When model 2 of the a-SiO2/a-InGaZnO4 interface with a nearby O vacancy and added H (2.1 Å into the amorphous InGaZnO4 from interface 2) is calculated with r²SCAN (remark: one site in one model; shallow levels aren't counted; the passivant doesn't stay bonded at the defect; its depth differs with its charge), the charge state stable throughout the band gap of amorphous InGaZnO4 is 3 e.

We ran HSE06 on O-vacancy defect near the interface of an amorphous Al2O3 film on amorphous InGaZnO4 (1.5 Å into the amorphous InGaZnO4 from interface 1, at a site bonded to 1 Ga + 2 In) (remark: one site in one model; shallow levels aren't counted; a nearby site is lower; a lower state of another sort isn't counted; a lower structure may be missing) and found that its charge state stable throughout the band gap of amorphous InGaZnO4 is 2 e.

We ran r²SCAN on interstitial H near the a-HfO2/a-InGaZnO4 interface (5.8 Å into the amorphous InGaZnO4 from interface 2, bonded to 1 O at charge +1, bonded to 1 O at charge -1) (remark: one site in one model; shallow levels aren't counted) and found that its charge state stable throughout the band gap of amorphous InGaZnO4 is 1 e.